Calculated properties

Q: What does r2SCAN give for the (1$\bar{1}$1) face of NiGa$_7$Si$_8$O$_{28}$ (P1)?
A: The γ$_{surf}$ is 1.0 J/m².

Q: What does r2SCAN give for the (01$\bar{1}$3) face of Sc$_2$Ti$_4$O$_9$ (P$\bar{3}$c1)?
A: The γ$_{surf}$ is 1.4 J/m².

Task: estimate the RPBE result for the (1 0 1) surface of CePd7Au4 (No. 2).
Answer: γ$_{surf}$ 0.8 J/m²

Q: What does r2SCAN+rVV10 give for the (103) face of AgCuZnSnTe$_4$ (I$\bar{4}$)?
A: The γ$_{surf}$ is 0.5 J/m².

Q: What does r2SCAN give for the (111) face of ScRh$_2$Sb (Fm$\bar{3}$m) (remark: perhaps lowered by a distortion)?
A: The γ$_{surf}$ is 1.1 J/m².

Q: What does r2SCAN give for the (101) surface of KBiP2S6 (P21)?
A: The γ$_{surf}$ is 0.2 J/m².

Q: What does r2SCAN give for the (100) face of MgHfCo$_4$ (F$\bar{4}$3m)?
A: The γ$_{surf}$ is 2.2 J/m².

Q: What does r2SCAN give for the (021) surface of ScRh16Pt7 (Cm)?
A: The γ$_{surf}$ is 2.4 J/m².

Task: estimate the r2SCAN result for the (10-11) surface of ZrTi2Ni9 (R-3m) (no spin).
Answer: γ$_{surf}$ 2.5 J/m²

Task: estimate the r2SCAN result for the (111) face of ZrCoBC (P4/nmm).
Answer: γ$_{surf}$ 2.1 J/m²

Task: estimate the r2SCAN result for the (10-2) surface of Mn5Al (P2/m).
Answer: γ$_{surf}$ 1.7 J/m²

Task: estimate the r2SCAN result for the (111) surface of Sr5Ga6O14 (P21/c).
Answer: γ$_{surf}$ 1.0 J/m²

Task: estimate the r2SCAN result for the (001) face of Mn$_3$FeCo$_4$ (P4/mmm).
Answer: γ$_{surf}$ 2.4 J/m²

Task: estimate the r2SCAN result for the (110) surface of La3BiO6 (Ibca).
Answer: γ$_{surf}$ 0.7 J/m²

Task: estimate the PBEsol result for the (11$\bar{2}$2) face of hexagonal zirconium monoxide.
Answer: γ$_{surf}$ 1.8 J/m²

Task: estimate the r2SCAN result for the (010) face of AgHg$_2$InS$_4$ (Cm) (remark: perhaps lowered by a distortion).
Answer: γ$_{surf}$ 0.3 J/m²

Task: estimate the r2SCAN result for the (01$\bar{1}$5) face of Mg$_2$InTaO$_6$ (R3) (remark: may be polar).
Answer: γ$_{surf}$ 1.6 J/m²

Q: What does r2SCAN give for the (001) surface of Sr7Pb3N2 (I4/mmm)?
A: The γ$_{surf}$ is 0.2 J/m².

Task: estimate the r2SCAN result for the (001) face of Y$_2$AuSn (Amm2).
Answer: γ$_{surf}$ 0.9 J/m²

Q: What does r2SCAN give for the (021) face of Ga$_{15}$CrSi$_{16}$O$_{48}$ (Cm)?
A: The γ$_{surf}$ is 1.2 J/m².

Task: estimate the r2SCAN+rVV10 result for the (001) surface of CaHI (P4/nmm).
Answer: γ$_{surf}$ 0.1 J/m²

Task: estimate the r2SCAN+U+rVV10 result for the (11$\bar{1}$) face of In$_2$V$_2$O$_7$ (C2/m).
Answer: γ$_{surf}$ 1.2 J/m²

Q: What does r2SCAN give for the (11$\bar{2}$2) face of KP$_3$O$_8$ (P$\bar{3}$)?
A: The γ$_{surf}$ is 0.5 J/m².

Task: estimate the r2SCAN result for the (101) surface of AgZn2AlO4 (I-42m) (remark: may be polar).
Answer: γ$_{surf}$ 1.3 J/m²